DFT results

Calculations on HgCdC₂O₆ (space group R3̄) (+3% equibiaxial strain in (0001)) with PBE yield a direction-averaged hole mass m_h (harmonic mean) of 1.776 m_e, a ΔE vs. the undeformed cell of 8.908 meV atom⁻¹ and an average of the two in-plane principal stresses (tension taken as positive) of 3.918 GPa.
With MACE-MPA-0 (machine-learned potential), we obtain for Sr₂LaTaN₄ (space group C2/m) a G_H of 78.42 GPa, an E_VRH of 192.1 GPa, a Poisson's ratio from the Hill-averaged bulk and shear moduli of 0.225, a longitudinal sound speed in the polycrystalline material of 5.533 km s⁻¹, a transverse acoustic velocity v_T in polycrystalline form of 3.296 km s⁻¹ and an elastic Debye temperature θ_D of 432.5 K.
Calculations on γ-GaSe (space group R3m) (+1.5% biaxial strain in the (0001) plane) with PBE+D3(BJ) yield a unit-cell edge length a of 3.836 Å, a c-axis length of 23.55 Å, a density ρ of 4.934 g/cc, an average nearest-neighbour interatomic distance of 2.476 Å, a shortest Se–X distance (X in the first shell) of 2.498 Å and a maximum distance from Se to its first-shell neighbors of 2.499 Å. Experiment gives unstrained GaSe (hexagonal, layered) a density of 5.03 g/cm³. Experiment gives unstrained GaSe (γ, R3m) a = 3.755, c = 23.92 Å.
Calculations on monoclinic HfO2 (space group P21/c) (+1% uniaxial strain along [010]) with PBE yield a ΔE vs. the undeformed cell of 0.918 meV atom⁻¹ and a uniaxial stress σ (positive in tension) of 2.600 GPa.
Calculations on Mn₂SeTe (space group P6̄m2) (-3.6% strain applied along the [0001] axis) with SevenNet-l3i5 (machine-learned potential) yield a ΔE vs. the undeformed cell of 1.717 meV atom⁻¹ and a uniaxial stress σ (positive in tension) of -0.755 GPa.
Calculations on MnAl₄ (space group Im3̄m) with LDA yield a magnetic moment of 0.00 μB per atom.
Calculations on HfSnO₄ (space group R3̄m) with r2SCAN yield a unit-cell edge length a of 3.527 Å, a c-axis length of 18.02 Å, a density ρ of 9.268 g/cc, an average nearest-neighbour interatomic distance of 2.174 Å and a shortest interatomic distance involving Sn of 2.177 Å.
With MACE-MPA-0 (machine-learned potential), we obtain for Pb2SSe (space group C2/m) a bulk elastic modulus of 46 GPa.